optB88-vdW//rev-vdW-DF2 gives the reaction HCOOH* → HCOO* + H* on Mo(321) precovered with 3.6 N(CH3)2 per nm² (1.11 nm² cell) (remark: the same calculation in rev-vdW-DF2 missed its lab check on clean surfaces' barriers) an activation energy from the adsorbed reactant of 0.60 eV, an activation barrier for the back reaction starting from separately adsorbed products of 2.01 eV and a ΔΔE_TS (covered − clean, each vs. gas phase) of 0.14 eV. TASK on r2SCAN geometries gives InAlP2 (P-4m2) with Cd on 6.25% of the Al sites (6.8×10²⁰ cm⁻³) (ordered alloy, periodic array of neutral dopants, at the undoped r2SCAN lattice, no spin-orbit coupling) (remark: not checked against measurements) a zone-folding-corrected Fermi velocity ratio vF(doped)/vF(undoped band) of 0.92, an unfolded spectral weight at the Fermi level of 71 %, a fraction of the band's weight on cadmium at the Fermi surface of 4.6 % and a Fermi-surface band character from the original atom on the dopant site, before substitution of 0.3 %.